DFT results

When diffusion of the pair of substitutional Cu and a vacancy on Ti sites along the Σ17 (410)[001] symmetric tilt grain boundary in rock-salt TiN is calculated with DFT (PBEsol) (remark: not checked against measurements), the energy barrier to migration along [001] is 3.06 eV, the energy barrier to migration along [14̄0] is 3.66 eV, the lowest-direction migration energy relative to bulk is 0.07 eV and the migration barrier in the easiest direction minus the bulk's, plus the segregation energy is -1.35 eV.

We ran r2SCAN meta-GGA on Pt migration by the interstitial mechanism in 3C-SiC (F-43m) (path: the lowest for long-range travel, charge +2) (remark: not checked against measurements) and found that its migration barrier is 2.31 eV.

We ran RPBE on r2SCAN geometries on Ir diffusing by the vacancy mechanism in molybdenum nitride MoN (Pnma) (on the Mo site, paired with a V_Mo, axes b < c < a) (remark: not checked against measurements; the perfect host can distort, which makes this less sure; activation energies built on it missed their lab check) and found that its activation energy for migration in the [010] direction is 2.77 eV, its upper limit on the migration energy for diffusion in all three dimensions is 2.86 eV and its highest transition-state energy among the impurity hops, referenced to the ground-state impurity–vacancy complex is 1.74 eV.

We ran r2SCAN meta-GGA on diffusion of the pair of substitutional Co and a vacancy on Al sites in bulk CsCl-type IrAl (remark: not checked against measurements; its electronic state is unsure) and found that its migration energy is 2.78 eV.

We ran optB86b-vdW on r2SCAN geometries on Ir migration by the interstitial mechanism in Ta2AlC (P63/mmc) (remark: not checked against measurements) and found that its migration barrier within the (001) plane is 0.47 eV, its upper limit on the migration energy for diffusion in all three dimensions is 9.82 eV and its solution energy at the highest saddle point, relative to bulk Ir is 1.00 eV.

When Be diffusing by the vacancy mechanism in tungsten carbide WC (P6̄m2) (occupying the C lattice site, associated with a missing C atom) is calculated with PBEsol on r2SCAN geometries (remark: not checked against measurements; activation energies built on it missed their lab check), the migration barrier within the (001) plane is 2.99 eV, the upper limit on the migration energy for diffusion in all three dimensions is 5.02 eV and the highest transition-state energy among the impurity hops, referenced to the ground-state impurity–vacancy complex is 0.83 eV.

We ran RPBE on r2SCAN geometries on V migration by the vacancy mechanism in MoC (P-6m2) (on Mo's site, paired with a vacancy of Mo) (remark: not checked against measurements; activation energies built on it missed their lab check) and found that its migration barrier within the (001) plane is 2.79 eV, its upper limit on the migration energy for diffusion in all three dimensions is 3.21 eV and its highest transition-state energy among the impurity hops, referenced to the ground-state impurity–vacancy complex is 2.23 eV.

When Ta diffusing by the vacancy mechanism in niobium nitride Nb₄N₃ (I4/mmm) (occupying the Nb lattice site, associated with a missing Nb atom) is calculated with r2SCAN meta-GGA (remark: not checked against measurements; activation energies built on it missed their lab check), the migration barrier within the (001) plane is 3.60 eV, the upper limit on the migration energy for diffusion in all three dimensions is 4.56 eV and the highest transition-state energy among the impurity hops, referenced to the ground-state impurity–vacancy complex is 3.60 eV.

When diffusion of the pair of substitutional Sb and a vacancy on Si sites along the (110) twin boundary in MnP-type NiSi is calculated with RPBE (remark: not checked against measurements), the energy barrier to migration along [001] is 2.02 eV, the energy barrier to migration along [11̄0] is 2.02 eV, the lowest-direction migration energy relative to bulk is 0.64 eV and the migration barrier in the easiest direction minus the bulk's, plus the segregation energy is -0.16 eV.

We ran PBEsol on r2SCAN geometries on Sn migration by the vacancy mechanism in Hf (P63/mmc) (on Hf's site, paired with a vacancy of Hf) (remark: not checked against measurements) and found that its migration barrier within the (001) plane is 0.93 eV, its upper limit on the migration energy for diffusion in all three dimensions is 1.07 eV, its highest transition-state energy among the impurity hops, referenced to the ground-state impurity–vacancy complex is 0.86 eV and its solute–vacancy binding energy (positive = attractive) is 0.12 eV.

When Ru diffusing by the vacancy mechanism in zirconium silicide ZrSi₂ (Cmcm) (on Zr's site, paired with a Zr vacancy, axes c < a < b) is calculated with RPBE on r2SCAN geometries (remark: not checked against measurements; activation energies built on it missed their lab check), the activation energy for migration in the [100] direction is 3.47 eV, the upper-bound migration barrier for diffusion in the (010) plane is 3.69 eV, the upper limit on the migration energy for diffusion in all three dimensions is 4.87 eV and the highest transition-state energy among the impurity hops, referenced to the ground-state impurity–vacancy complex is 3.47 eV.

When Fe diffusing by the vacancy mechanism in Ti (P6₃/mmc) (occupying the Ti lattice site, associated with a missing Ti atom) is calculated with r2SCAN meta-GGA (remark: not checked against measurements; a lower path may be missing), the migration barrier within the (001) plane is 0.85 eV and the highest transition-state energy among the impurity hops, referenced to the ground-state impurity–vacancy complex is 0.85 eV.

When diffusion of the pair of substitutional Si and a vacancy on Ni sites along the Σ3 (112)[1-10] symmetric tilt grain boundary in CsCl-type NiAl is calculated with r2SCAN meta-GGA (remark: not checked against measurements; the defect's lowest form includes an antisite, and might come apart; a path might leave an antisite behind; a lower path may exist), the energy barrier to migration along [11̄0] is 2.30 eV, the energy barrier to migration along [111̄] is 2.86 eV, the lowest-direction migration energy relative to bulk is -0.20 eV and the migration barrier in the easiest direction minus the bulk's, plus the segregation energy is -0.87 eV.

We ran HSE06 hybrid DFT on Ge diffusing interstitially in cubic GaAs (path: the lowest for long-range travel, charge 0) and found that its migration barrier is 0.82 eV.

When Zn diffusing by the vacancy mechanism in zirconium carbide ZrC (Fm3̄m) (occupying the Zr lattice site, associated with a missing Zr atom) is calculated with optB86b-vdW on r2SCAN geometries (remark: not checked against measurements; a lower path may be missing; activation energies built on it missed their lab check), the 3D migration barrier is 4.54 eV and the highest transition-state energy among the impurity hops, referenced to the ground-state impurity–vacancy complex is 3.13 eV.

We ran DFT (PBEsol) on migration of the Cu_Zn–V_Zn pair in zinc-blende ZnS (F4̄3m) (path: the lowest for long-range travel, charge -2) (remark: not checked against measurements) and found that its migration barrier is 1.16 eV, its migration volume (positive if pressure raises the barrier) is -4.5 Å^3, its strain derivative of the migration barrier for biaxial strain in the (001) plane (tensile positive), minimum over orientations is -24 meV/%, its maximum ∂Em/∂ε_biax over orientations, (001) plane, tensile strain positive is 99 meV/%, its minimum strain derivative of the migration barrier over orientations, uniaxial stress along [110] (tensile strain positive) is -21 meV/% and its largest (most positive) strain coefficient of the migration energy among orientations, under uniaxial tension along [110] is 82 meV/%.

We ran DFT (PBEsol) on migration of the Sc_Ca–V_Ca pair in cubic CaF₂ (path: the lowest for long-range travel, charge -1) (remark: not checked against measurements) and found that its migration barrier is 2.02 eV, its migration volume (positive if pressure raises the barrier) is 21.1 Å^3, its strain derivative of the migration barrier for biaxial strain in the (001) plane (tensile positive), minimum over orientations is -193 meV/%, its maximum ∂Em/∂ε_biax over orientations, (001) plane, tensile strain positive is -118 meV/%, its minimum strain derivative of the migration barrier over orientations, uniaxial stress along [110] (tensile strain positive) is -80 meV/% and its largest (most positive) strain coefficient of the migration energy among orientations, under uniaxial tension along [110] is 19 meV/%.

When diffusion of the interstitial B along the (114)[1-10] symmetric tilt grain boundary in C11b MoSi2 is calculated with r2SCAN meta-GGA (remark: not checked against measurements), the energy barrier to migration along [221̄] is 2.00 eV.

When Mn migration by the vacancy mechanism in ZrB2 (P6/mmm) (on Zr's site, paired with a vacancy of Zr) is calculated with optB86b-vdW on r2SCAN geometries (remark: not checked against measurements; activation energies built on it missed their lab check), the migration barrier within the (001) plane is 4.89 eV and the highest transition-state energy among the impurity hops, referenced to the ground-state impurity–vacancy complex is 2.41 eV.

We ran r2SCAN meta-GGA on Si diffusing by the vacancy mechanism in vanadium nitride VN (P6̄m2) (occupying the N lattice site, associated with a missing N atom) (remark: not checked against measurements; a structure wasn't relaxed in its final electronic state; an upper bound; activation energies built on it missed their lab check) and found that its migration barrier within the (001) plane is 3.72 eV, its upper limit on the migration energy for diffusion in all three dimensions is 4.71 eV and its highest transition-state energy among the impurity hops, referenced to the ground-state impurity–vacancy complex is 1.55 eV.

When Nb migration by the vacancy mechanism in RhAl (Pm-3m) (on Rh's site, paired with a vacancy of Rh) is calculated with r2SCAN meta-GGA (remark: not checked against measurements; an upper bound; activation energies built on it missed their lab check), the 3D migration barrier is 3.67 eV and the highest transition-state energy among the impurity hops, referenced to the ground-state impurity–vacancy complex is 2.56 eV.

When W diffusing by the vacancy mechanism in niobium boride NbB₂ (P6/mmm) (occupying the Nb lattice site, associated with a missing Nb atom) is calculated with RPBE on r2SCAN geometries (remark: not checked against measurements; activation energies built on it missed their lab check), the migration barrier within the (001) plane is 5.55 eV, the upper limit on the migration energy for diffusion in all three dimensions is 7.96 eV and the highest transition-state energy among the impurity hops, referenced to the ground-state impurity–vacancy complex is 5.28 eV.

We ran PBEsol on r2SCAN geometries on Sb diffusing by the vacancy mechanism in Nb (Im3̄m) (occupying the Nb lattice site, associated with a missing Nb atom) (remark: not checked against measurements) and found that its 3D migration barrier is 0.83 eV, its highest transition-state energy among the impurity hops, referenced to the ground-state impurity–vacancy complex is 0.65 eV and its solute–vacancy binding energy (positive = attractive) is 0.45 eV.

We ran RPBE on diffusion of the pair of substitutional Al and a vacancy on Si sites along the coincidence interface of tetragonal WSi2(110) with Ti-terminated TiN(111) (matched at 4:9 surface cells, rotated by 0.2°, TiN strained by 1.2% and 0.4%) (remark: the same calculation in r2SCAN missed its lab check; an idealized interface) and found that its energy barrier to migration along [1̄11] is 1.92 eV, its migration barrier in the plane, perpendicular to [1̄11] is 1.92 eV, its lowest-direction migration energy relative to bulk is 1.30 eV and its migration barrier in the easiest direction minus the bulk's, plus the segregation energy is 0.95 eV.

We ran RPBE on r2SCAN geometries on Os diffusing interstitially in titanium silicide Ti₅Si₃ (P6₃/mcm) (remark: not checked against measurements; a lower, disordered structure isn't counted) and found that its activation energy for migration in the [001] direction is 0.07 eV, its 3D migration barrier is 2.70 eV and its solution energy at the highest saddle point, relative to bulk Os is 1.86 eV.

When Ni diffusing interstitially in Si₂N₂O (Cmc2₁) (path: the lowest for long-range travel along one line, charge +1) is calculated with r2SCAN meta-GGA (remark: not checked against measurements), the migration barrier is 0.19 eV.

When diffusion of the interstitial N along the coincidence interface of Al3Sc(111) with N-terminated wurtzite AlN(000-1) (coincidence-site match of 4:13 surface cells, θ = 13.9°, AlN strain 3.2%, 3.2%) is calculated with RPBE (remark: the same calculation in r2SCAN missed its lab check; an idealized interface), the energy barrier to migration along [101̄] is 1.24 eV, the energy barrier to migration along [1̄21̄] is 1.24 eV, the lowest-direction migration energy relative to bulk is 0.34 eV and the migration barrier in the easiest direction minus the bulk's, plus the segregation energy is -1.07 eV.

We ran r2SCAN meta-GGA on La diffusing by the vacancy mechanism in Au (Fm3̄m) (occupying the Au lattice site, associated with a missing Au atom) (remark: not checked against measurements) and found that its 3D migration barrier is 0.38 eV, its highest transition-state energy among the impurity hops, referenced to the ground-state impurity–vacancy complex is 0.14 eV and its solute–vacancy binding energy (positive = attractive) is 0.40 eV.

We ran r2SCAN meta-GGA on Nb diffusing interstitially in palladium silicide Pd₂Si (P6̄2m) (remark: not checked against measurements; a lower, disordered structure isn't counted) and found that its activation energy for migration in the [001] direction is 2.28 eV, its 3D migration barrier is 3.29 eV and its solution energy at the highest saddle point, relative to bulk Nb is 3.62 eV.

When Pd diffusing by the vacancy mechanism in titanium tantalum nitride TiTaN₂ (I4₁/amd) (ordered compound, not a random alloy, X_N–V_N pair (X = migrating atom)) is calculated with RPBE on r2SCAN geometries (remark: not checked against measurements; activation energies built on it missed their lab check), the activation energy for migration in the [010] direction is 2.59 eV, the upper limit on the migration energy for diffusion in all three dimensions is 2.67 eV and the highest transition-state energy among the impurity hops, referenced to the ground-state impurity–vacancy complex is 1.65 eV.

When Ge diffusing interstitially in tantalum carbide Ta₂C (P3̄m1) is calculated with r2SCAN meta-GGA (remark: not checked against measurements), the migration barrier within the (001) plane is 3.42 eV, the upper limit on the migration energy for diffusion in all three dimensions is 4.66 eV, the solution energy at the highest saddle point, relative to bulk Ge is 8.44 eV, the E_int − E_min, with E_int for the true interstitial and E_min for the lowest-energy form, on a host site is 0.32 eV and the interstitial migration energy Em along a path that never takes a substitutional site is 3.11 eV.

We ran RPBE on r2SCAN geometries on Rh diffusing by the vacancy mechanism in W (Im3̄m) (occupying the W lattice site, associated with a missing W atom) (remark: not checked against measurements) and found that its 3D migration barrier is 1.64 eV, its highest transition-state energy among the impurity hops, referenced to the ground-state impurity–vacancy complex is 1.01 eV and its solute–vacancy binding energy (positive = attractive) is 0.59 eV.